Calculated properties

r2SCAN gives Ag1 Au2 Ba1 Ga1 in I-4m2 a σ<sub>abs</sub>/V for a small spherical nanoparticle in water at λ = 400–700 nm of 28 μm²/μm³ and a σ<sub>abs</sub>/V for a small spherical nanoparticle in water at λ = 700–1350 nm of 5.5 μm²/μm³.
r2SCAN+U gives SrUCl6 in R-3 a μ_0M_s of 0.092 T.
r2SCAN predicts that NdBiO4 in P2/c has an electron band mass of 0.45 m_0.
r2SCAN predicts that Al4 Ir1 Rh1 Sc2 in Amm2 has a principal component of the electric field gradient at the rhodium site of -3.39 ×10²¹ V/m² and a Rh-site field-gradient asymmetry parameter of 0.88.
r2SCAN predicts that Co2 Rh1 Ta2 in P4/mbm has a minimum Ta–Co interatomic distance of 2.43 Å and a minimum Co–Rh interatomic distance of 2.69 Å.
r2SCAN+rVV10 gives K2 Se4 Sr1 Th1 in P2/m an atomic volume of 31.6 Å^3/atom.
r2SCAN gives Ga5 Ni1 Zr1 in P4/mmm (remark: metallic, and in good metals electrons carry most of the heat) a ratio of bulk modulus to shear modulus of 2.51, a longitudinal speed of sound of 4.80 km s⁻¹, a transverse sound velocity of 2.45 km s⁻¹, a Debye velocity of 2.75 km s⁻¹, a Debye temp. of 324 K and a minimum phonon thermal conductivity of 0.85 W m⁻¹ K⁻¹.
r2SCAN predicts that Sc4 Si1 Zn3 in R-3m has a number of electrons in occupied 3d states per Sc atom of 2.1, a normalized first moment of the occupied Sc 3d projected density of states about E<sub>F</sub> of -1.77 eV, a number of electrons in occupied 3d states per Zn atom of 9.9, a normalized first moment of the occupied Zn 3d projected density of states about E<sub>F</sub> of -7.41 eV, a number of electrons in occupied 3p states per Si atom of 3.5 and a normalized first moment of the occupied Si 3p projected density of states about E<sub>F</sub> of -2.88 eV.